| Crystal | Space group | Functional | Remark | Magnetic moment [Bohr magnetons per atom] |
|---|---|---|---|---|
| Cu4Lu5Y | P4/mmm, tetragonal | r2SCAN meta-GGA | the magnetic order is undecided | 0.00 |
| LuCuZnSe3 | Cmc21 | r2SCAN meta-GGA | - | 0.00 |
| O13TeTl2V4 | P1, triclinic | r2SCAN meta-GGA | - | 0.00 |
| CaF6HgPb | P3m1, trigonal | r2SCAN meta-GGA | - | 0.00 |
| Ba2LuBiO6 | R-3 | HSE06 hybrid DFT | - | 0.00 |
| GaLiMg2 | Fm-3m, cubic | r2SCAN meta-GGA | - | 0.00 |
| CGa2LaRe2 | P4/mmm, tetragonal | r2SCAN meta-GGA | - | 0.00 |
| BrH4I3Sr4 | Pmm2, orthorhombic | r²SCAN+rVV10 | - | 0.00 |